First-principles data

1. amorphous InGaZnO4, Ga atom (bonded to 4 O; to 5 O without the defect; 3.60 Å from the defect) at interstitial H (charge -1; as a hydroxyl; nearest metals Ga at 2.4 Å, Ga at 2.6 Å, Zn at 2.9 Å, In at 2.9 Å and Zn at 3.0 Å): HSE06 on r2SCAN geometries (remark: such values missed their lab check; a learned potential made the glass; it may ionize in a larger cell; metals trap two of the electrons, and in HSE06 such forms are almost never as stable as charge +1; includes a lasting rearrangement of the glass) quadrupole coupling C_Q of ⁷¹Ga -12.9 MHz
2. rearranged variant of OH/a-SiO2 after 2.8 Cl-for-OH substitutions per nm², 1.45 nm² cell: HSE06//r2SCAN+rVV10 (remark: a rebuilt layer, which a real surface needn't reach; one patch of a glass that a learned potential made) shift of the vacuum level from the unmodified surface (against the potential deep in the slab) 0.76 eV